Computed values

| compound | case | theory | remark | result |
|---|---|---|---|---|
| substitutional Si at a lattice site 5.2 Å below the ferromagnetic Ni(100) surface | - | rev-vdW-DF2 | this method missed its lab check on pure metals | Si-for-Ni substitutional energy E_subst (reference states: pure solid Si, pure ferromagnetic solid Ni) -1.60 eV |
| single Br-for-Si substitution 0.7 Å under the mixed Si–Ti termination of TiSi(210) | axes b < c < a, Br relaxes off the site | rev-vdW-DF2 | this method missed its lab check on pure metals | substitution energy of Br for Si (Br referenced to gas-phase HBr minus ½ H2, Si to solid Si) 0.07 eV; solute segregation energy (zero at the corresponding site 5.0 Å deep, negative where this site is more stable) -2.79 eV |
| Zr-doped W(110) (one substitutional Zr in the topmost layer) | - | BEEF-vdW on rescaled rev-vdW-DF2 geometries | the same calculation in rev-vdW-DF2 missed its lab check on pure metals | formation energy of substitutional Zr on the W site (referenced to the elemental solids) -1.16 eV; solute segregation energy (zero at the corresponding site 4.4 Å deep, negative where this site is more stable) -1.15 eV |
| substitutional Zr impurity at a lattice site 2.5 Å beneath the (111) surface of Mo | - | rev-vdW-DF2 | this method missed its lab check on pure metals | formation energy of substitutional Zr on the Mo site (referenced to the elemental solids) 0.18 eV; solute segregation energy (zero at the corresponding site 5.2 Å deep, negative where this site is more stable) 0.12 eV |
| Pt in place of one N atom in the top plane of the TiN(100) surface | Pt relaxes off the site | rev-vdW-DF2 | this method missed its lab check on pure metals | replacement energy of N by Pt, with solid Pt as the Pt source and gaseous NH3 minus 3/2 H2 as the N reservoir 1.57 eV; solute segregation energy (zero at the corresponding site 4.3 Å deep, negative where this site is more stable) -4.92 eV |
| Hf in place of one Al atom 2.1 Å below the Al/Ru-terminated RuAl(110) surface | - | BEEF-vdW on rescaled rev-vdW-DF2 geometries | the same calculation in rev-vdW-DF2 missed its lab check on pure metals | formation energy of substitutional Hf on the Al site (referenced to the elemental solids) -0.42 eV; solute segregation energy (zero at the corresponding site 4.2 Å deep, negative where this site is more stable) -0.09 eV |
| Mg substituting for one Co atom in the top layer of Co/Si-terminated CoSi2(110) | magnesium relaxes away from the ideal site | RPBE on rescaled rev-vdW-DF2 geometries | the same calculation in rev-vdW-DF2 missed its lab check on pure metals | Mg-for-Co substitutional energy E_subst (reference states: pure solid Mg, pure ferromagnetic solid Co) 0.76 eV; solute segregation energy (zero at the corresponding site 3.8 Å deep, negative where this site is more stable) -2.35 eV |
| Zr substituting for one Si atom in the top layer of Si/Ti-terminated Ti5Si3(0001) | - | BEEF-vdW on rescaled rev-vdW-DF2 geometries | the same calculation in rev-vdW-DF2 missed its lab check on pure metals | formation energy of substitutional Zr on the Si site (referenced to the elemental solids) 2.51 eV; solute segregation energy (zero at the corresponding site 5.1 Å deep, negative where this site is more stable) -1.42 eV |
| substitutional Sb on the Ru site in amorphous Ru50Ti50 | averaged over sites | RPBE on r2SCAN geometries | not checked against measurements; a learned potential made the glass | substitution energy with bulk Sb and bulk Ru as reference states 0.17 eV |
| single Zr-for-Al substitution 4.1 Å under the mixed Al–Co termination of CoAl(110) | - | rev-vdW-DF2 | this method missed its lab check on pure metals | formation energy of substitutional Zr on the Al site (referenced to the elemental solids) 0.86 eV |
| one tin atom incorporated on the zirconium sublattice of ZrSi2 at 1.1 Å below the silicon-terminated (021) face | cell axes ordered c < a < b, Sn displaced from the lattice site after relaxation | RPBE on rescaled rev-vdW-DF2 geometries | the same calculation in rev-vdW-DF2 missed its lab check on pure metals | energy change on replacing one zirconium atom with tin (source: solid α-tin, sink: solid zirconium) 2.82 eV |
| hydrogen substituting for a single nickel atom 3.8 Å beneath the nickel-terminated (100) surface of delta-Ni2Si | axes b < a < c, H sits at the side of the vacancy, whose formation is included | BEEF-vdW on rescaled rev-vdW-DF2 geometries | the same calculation in rev-vdW-DF2 missed its lab check on pure metals; the clean slab may be magnetic | E_sub(H_Ni), references ½ H2 gas and FM solid Ni 2.03 eV |